{"compound": "the reaction Cu(Cp)* → Cu(cyclo[CCHCHCHCH])* + H* on Al-terminated θ-CuAl2(001)", "method": "rev-vdW-DF2", "C-H bond length in the transition state (breaking bond) [Å]": 1.66, "ν‡ (magnitude of the imaginary frequency, fixed slab) [cm⁻¹]": 1017, "net adsorbate charge at the transition state from Bader analysis [e]": -2.43, "ΔE_ZPE‡ for the forward reaction [eV]": -0.23}